First-principles data

- bixbyite indium oxide, oxygen-site vacancy (V_O), most stable geometry for each charge state: DFT-r2SCAN (remark: not checked against measurements) relaxation volume (charge +1, Fermi level at the valence band top) 4.5 Å³, relaxation volume (charge +1, Fermi level at the conduction band bottom) 9.9 Å³
- silicon, germanium-nitrogen pair (Ge_Si–N_Si), most stable geometry for each charge state: DFT-HSE06 relaxation volume (charge -1, Fermi level at the valence band top) -20.1 Å³, relaxation volume (charge -1, Fermi level at the conduction band bottom) -17.2 Å³, slope of the formation energy with tensile biaxial strain in the (001) plane (charge -1, Fermi level at the valence band top) 154 meV/%, slope of the formation energy with tensile strain under uniaxial stress along [110] (charge -1, Fermi level at the valence band top, minimum over orientations) -3 meV/%, slope of the formation energy with tensile strain under uniaxial stress along [110] (charge -1, Fermi level at the valence band top, maximum over orientations) 147 meV/%
- 4H-SiC in P63mc, P on Si's site next to interstitial F, in its lowest form at each charge: DFT-HSE06 (remark: the pair may not be bound; not checked against measurements) relaxation volume (charge +2, Fermi level at the valence band top) 7.6 Å³, relaxation volume (charge +2, Fermi level at the conduction band bottom) 8.3 Å³, slope of the formation energy with tensile biaxial strain in the (001) plane (charge +2, Fermi level at the valence band top) -64 meV/%, slope of the formation energy with tensile strain under uniaxial stress along [100] (charge +2, Fermi level at the valence band top, minimum over orientations) -27 meV/%, slope of the formation energy with tensile strain under uniaxial stress along [100] (charge +2, Fermi level at the valence band top, maximum over orientations) -24 meV/%
- ZrSiO4 in I41/amd, vacancy of Zr, in its lowest form at each charge: DFT-r2SCAN (remark: a doubtful state; not checked against measurements) relaxation volume (charge -4, Fermi level at the valence band top) 13.1 Å³, relaxation volume (charge -4, Fermi level at the conduction band bottom) -4.5 Å³, slope of the formation energy with tensile biaxial strain in the (001) plane (charge -4, Fermi level at the valence band top) -151 meV/%, slope of the formation energy with tensile strain under uniaxial stress along [100] (charge -4, Fermi level at the valence band top) -72 meV/%